Simulation summary

| Formula | Space group | Case | expt. | Method | Result |
|---|---|---|---|---|---|
| InAlBAs3 | Cm | - | - | DFT (r2SCAN) | lattice constant a 12.95 Å; b 3.847 Å; cell parameter along the c axis 5.631 Å; ρ 4.959 g/cm3; mean distance to the closest neighbouring atom 2.252 Å; interaxial angle β in the conventional cell 115.7 deg |
| SiGe | P-3m1 | +1.5% biaxial strain in the (0001) plane | - | hybrid DFT (HSE06) | lattice constant a 3.966 Å; cell parameter along the c axis 6.429 Å; ρ 3.821 g/cm3; mean distance to the closest neighbouring atom 2.412 Å; shortest center-to-vertex distance in the Ge coordination polyhedron 2.418 Å; maximum first-shell bond length around germanium 2.444 Å |
| Cs2KSbF6 | Fm-3m | - | - | hybrid DFT (HSE06) | lattice constant a 9.565 Å; ρ 4.104 g/cm3; mean distance to the closest neighbouring atom 2.471 Å |
| ordered Hg0.8Cd0.2Se0.4Te0.6 | Imm2 | - | - | DFT (r2SCAN) | lattice constant a 4.554 Å; b 4.556 Å; cell parameter along the c axis 31.75 Å; ρ 7.339 g/cm3; mean distance to the closest neighbouring atom 2.761 Å; shortest center-to-vertex distance in the Hg coordination polyhedron 2.696 Å |
| Ti6HfNb2In3 | Cmmm | - | - | DFT (r2SCAN) | lattice constant a 4.781 Å; b 14.29 Å; cell parameter along the c axis 6.558 Å; ρ 7.381 g/cm3; mean distance to the closest neighbouring atom 2.838 Å; shortest center-to-vertex distance in the Ti coordination polyhedron 2.793 Å |
| Na2LiGaI4 | I4/mmm | - | - | hybrid DFT (HSE06) | lattice constant a 6.472 Å; cell parameter along the c axis 12.69 Å; ρ 3.937 g/cm3; mean distance to the closest neighbouring atom 3.099 Å |
| ZrNbSb | I4/mmm | - | - | DFT (r2SCAN) | lattice constant a 4.119 Å; cell parameter along the c axis 15.00 Å; ρ 7.986 g/cm3; mean distance to the closest neighbouring atom 2.924 Å |
| CdSc2In | C2/m | - | - | DFT (r2SCAN) | lattice constant a 7.052 Å; b 7.075 Å; cell parameter along the c axis 3.538 Å; ρ 5.968 g/cm3; mean distance to the closest neighbouring atom 3.059 Å; average bond length from Cd to its 12 closest atoms 3.217 Å |
| Sn3SSe5 | P3m1 | - | - | rVV10 | lattice constant a 3.902 Å; cell parameter along the c axis 18.05 Å; ρ 5.465 g/cm3; mean distance to the closest neighbouring atom 2.753 Å |
| GeSi2 | P3m1 | -1.2% strain applied along the [0001] axis | - | DFT (r2SCAN) | lattice constant a 3.903 Å; cell parameter along the c axis 9.422 Å; ρ 3.442 g/cm3; mean distance to the closest neighbouring atom 2.365 Å; shortest center-to-vertex distance in the Si coordination polyhedron 2.335 Å; maximum first-shell bond length around silicon 2.388 Å |
| CuHg2AlSe4 | I-4 | - | - | DFT (r2SCAN) | lattice constant a 5.914 Å; cell parameter along the c axis 11.54 Å; ρ 6.645 g/cm3; mean distance to the closest neighbouring atom 2.479 Å |
| Sc2InAlN4 | Cmmm | - | - | DFT (r2SCAN) | lattice constant a 6.285 Å; b 8.917 Å; cell parameter along the c axis 3.124 Å; ρ 5.458 g/cm3; mean distance to the closest neighbouring atom 2.172 Å |
| CuInSSe | I2_12_12_1 | - | - | DFT-PBEsol | lattice constant a 5.611 Å; b 5.622 Å; cell parameter along the c axis 11.34 Å; ρ 5.376 g/cm3; mean distance to the closest neighbouring atom 2.363 Å |
| PtSiS3 | C2/m | - | - | r2SCAN+rVV10 | lattice constant a 14.09 Å; b 3.434 Å; cell parameter along the c axis 9.153 Å; ρ 5.079 g/cm3; mean distance to the closest neighbouring atom 2.183 Å; interaxial angle β in the conventional cell 109.4 deg |
| Cs2NaInH6 | Fm-3m | at 1.5 gigapascals | - | DFT (r2SCAN) | lattice constant a 8.690 Å; ρ 4.146 g/cm3; mean distance to the closest neighbouring atom 2.227 Å; shortest center-to-vertex distance in the In coordination polyhedron 1.960 Å; maximum first-shell bond length around indium 1.960 Å; dilatation ΔV/V -5.458 % |
| CoSi | Pnma | - | CoSi (FeSi type, P213): density = 6.592 g/cm³ (X-ray) | DFT (r2SCAN) | lattice constant a 5.250 Å; b 2.893 Å; cell parameter along the c axis 5.979 Å; ρ 6.365 g/cm3; mean distance to the closest neighbouring atom 2.265 Å; shortest center-to-vertex distance in the Co coordination polyhedron 2.265 Å |
| Hg3As2I2 | C2/m | at 1 gigapascals | - | r2SCAN+D3(BJ) | lattice constant a 12.59 Å; b 3.955 Å; cell parameter along the c axis 8.589 Å; ρ 7.939 g/cm3; mean distance to the closest neighbouring atom 2.656 Å; shortest center-to-vertex distance in the Hg coordination polyhedron 2.515 Å |
| ordered In0.5Ga0.25Al0.25Sb0.75As0.25 | P1 | (001) plane strained biaxially by +1% | - | DFT (r2SCAN) | lattice constant a 6.306 Å; b 6.308 Å; cell parameter along the c axis 7.574 Å; ρ 5.211 g/cm3; mean distance to the closest neighbouring atom 2.606 Å; shortest center-to-vertex distance in the Al coordination polyhedron 2.490 Å |
| Zr2Pt2PbSn | R3m | - | - | DFT (r2SCAN) | lattice constant a 4.538 Å; cell parameter along the c axis 22.27 Å; ρ 11.27 g/cm3; mean distance to the closest neighbouring atom 2.756 Å; average bond length from Pb to its 4 closest atoms 2.804 Å |
| BaMgLa2O5 | Immm | - | - | DFT (r2SCAN) | lattice constant a 3.889 Å; b 6.054 Å; cell parameter along the c axis 11.90 Å; ρ 6.155 g/cm3; mean distance to the closest neighbouring atom 2.294 Å |
| ordered In0.4Al0.6As0.4Sb0.6 | R3m | - | - | DFT (r2SCAN) | lattice constant a 4.341 Å; cell parameter along the c axis 53.31 Å; ρ 4.728 g/cm3; mean distance to the closest neighbouring atom 2.610 Å |
| RePt8 | I4/mmm | - | - | DFT (r2SCAN) | lattice constant a 8.368 Å; cell parameter along the c axis 3.906 Å; ρ 21.21 g/cm3; mean distance to the closest neighbouring atom 2.720 Å |
| RuCo2Ag | P3m1 | at 6 GPa | - | DFT (r2SCAN) | lattice constant a 2.628 Å; cell parameter along the c axis 8.585 Å; ρ 10.56 g/cm3; mean distance to the closest neighbouring atom 2.482 Å; shortest center-to-vertex distance in the Ru coordination polyhedron 2.521 Å; maximum first-shell bond length around ruthenium 2.883 Å |
| Co2NiAl | P4/mmm | at 6 gigapascals | - | DFT (r2SCAN) | lattice constant a 3.399 Å; cell parameter along the c axis 3.783 Å; ρ 7.734 g/cm3; mean distance to the closest neighbouring atom 2.403 Å; shortest center-to-vertex distance in the Ni coordination polyhedron 2.403 Å; maximum first-shell bond length around nickel 2.543 Å |